First-principles data

formula & space group & system & method & remark & result \\
\hline
perovskite SnCdO$_{3}$ & - & - & DFT-LDA & - & E$_{form}$ -1.6 eV per atom \\
In4P3As & Amm2 & - & TPSS & - & theoretical smallest direct gap 0.482 eV \\
Zr$_{2}$PbBaO$_{6}$ & #25 & (010) plane strained biaxially by -1.5% & DFT (PBE) & - & longest Ba–neighbour distance in the first coordination sphere 3.146 angstrom; (010) out-of-plane strain 0.972 % \\
LaSbN$_{2}$I$_{2}$ & #25 & at p = 4 GPa & PBE+D3(BJ) & - & volume 24 A^3/atom \\
ZnFeO2 & Pmmm & - & DFT (PBE) & - & net spin moment 0.0 Bohr magnetons per atom \\
ZnMgF$_{4}$ & #65 & (001) plane strained biaxially by -2.25% & DFT-LDA & doubtful & (001) out-of-plane strain 2.054 % \\
BaGdCuTe3 & Cmcm & - & PBE+U & - & net spin moment 1.2 Bohr magnetons per atom \\
GaAlNBi & Pmm2 & - & r2SCAN meta-GGA & - & volume 19 A^3/atom \\